Calculated properties

According to r2SCAN+rVV10, orthorhombic CsNd12Co12Si12 in No. 65 has a formation energy of -0.60 eV atom⁻¹. At the r2SCAN+rVV10 level, monoclinic CsSc10Hf4S24 in No. 10 shows a formation energy of -2.01 eV atom⁻¹. According to DFT (r2SCAN), orthorhombic Ni2As in No. 36 has an elastic shear modulus of 57 GPa and a Young's modulus of elasticity of 154 GPa. At the derived from HSE06, and from the study of self-trapping (r2SCAN, with the carrier's self-interaction removed), with any spin-orbit correction level, orthorhombic Li4V2O7 in No. 19 shows a theoretical band gap (including any spin-orbit correction) minus the self-trapped electron level depth of 2.99 eV. At the DFT (r2SCAN) level, tetragonal BaAu4In4 in No. 137 shows a B_0 of 66 GPa. At the DFT (r2SCAN) level, CsScTe2 in I4/mcm shows a theoretical E_g (direct) of 1.88 eV. According to DFT (r2SCAN), La10O10TeSe4 in P-3m1 has a density of 6.25 g/cm³, an E_hull (compound itself excluded from the hull) of 23 meV per atom and a crystal binding energy relative to isolated atoms of 6.56 eV atom⁻¹. At the RPA, on RPBE's structures level, the (0001) surface of hexagonal Pt2GaGe2 in No. 194 (sites: 2) shows an adsorption energy of CO in the random phase approximation of -0.07 eV.